Task: estimate the SevenNet-l3i5 (machine-learned potential) result for ScAgCd2 (Fm-3m) (+1.6% (111) biaxial strain).
Answer: lowest q = 0 optical phonon frequency ν_opt (minus sign if imaginary) 77.10 cm^-1

Q: What does r²SCAN+D3(BJ)-ATM give for MgSc2SiN4 (I-42m) (on the lattice of MgGa2SiN4)?
A: The lowest q = 0 optical phonon frequency ν_opt (minus sign if imaginary) is 248.9 cm^-1, the mean electronic dielectric constant ε_∞ is 5.369, the static refractive index n(0) averaged over directions is 2.317 and the birefringence (n_e − n_o) is 0.049.